1. monoclinic HfO2 (space group P21/c), Y_Hf-Ti_Hf, lowest-energy configuration for each charge state: DD-r2SCAN (remark: the pair may not be bound; the supercell may bias an open shell's anisotropy; not checked against measurements) slope of the formation energy with tensile biaxial strain in the (001) plane (charge -2, Fermi level at the valence band top) -144 meV/%, slope of the formation energy with tensile strain under uniaxial stress along [100] (charge -2, Fermi level at the valence band top) -118 meV/%
2. low quartz (SiO2), C_Si-C_O, lowest-energy configuration for each charge state: r²SCAN (remark: the supercell may bias an open shell's anisotropy; not checked against measurements) slope of the formation energy with tensile biaxial strain in the (001) plane (charge +1, Fermi level at the valence band top) 169 meV/%, slope of the formation energy with tensile strain under uniaxial stress along [100] (charge +1, Fermi level at the valence band top, minimum over orientations) 39 meV/%, slope of the formation energy with tensile strain under uniaxial stress along [100] (charge +1, Fermi level at the valence band top, maximum over orientations) 130 meV/%
3. alpha-Al2O3, Zn_Al-C_Al, lowest-energy configuration for each charge state: r²SCAN (remark: the supercell may bias an open shell's anisotropy; not checked against measurements) slope of the formation energy with tensile biaxial strain in the (001) plane (charge -1, Fermi level at the valence band top) -92 meV/%, slope of the formation energy with tensile strain under uniaxial stress along [100] (charge -1, Fermi level at the valence band top, minimum over orientations) -40 meV/%, slope of the formation energy with tensile strain under uniaxial stress along [100] (charge -1, Fermi level at the valence band top, maximum over orientations) -18 meV/%